First-principles data

| formula | case | functional | remark | vertical transition level relative to the a-Al2O3 valence band maximum, q = 0 → +1 [eV] | relaxation energy after the vertical transition from charge 0 to +1 [eV] | ΔQ between the relaxed geometries of charge states +1 and 0 [amu^½ Å] |
|---|---|---|---|---|---|---|
| hydrogen interstitial near the heterointerface of an amorphous Al2O3 film on amorphous SiO2 | d = 0.3 Å from interface 2 into a-SiO2, bonding: 1 O (q = +1), 1 Al (q = -1) | HSE06 hybrid DFT | one site in one model; a metastable level; the H stays a proton, with its electrons on the stack's own atoms; this method missed its lab check; includes rebonding | 0.99 | 4.25 | 14.2 |